normal-density amorphous SiO2 generated by bond switching, reaction Si-O + HCl → Si-Cl + H-O of one molecule with one Si-O bond, scission of a representative 1.62 Å bond, with 4 O around the attacked silicon and 2 Si subtending 156° at the leaving oxygen / r²SCAN on r²SCAN+rVV10 geometries (remark: barely checked against measurements; the glass is a bond-switching model; probably about 0.2 eV too low, to judge by coupled cluster on molecules; the attacked bond doesn't fully break) / reaction barrier measured from the free molecule and the empty glass 1.98 eV / Ea (from the molecule's lowest state next to the bond) 2.15 eV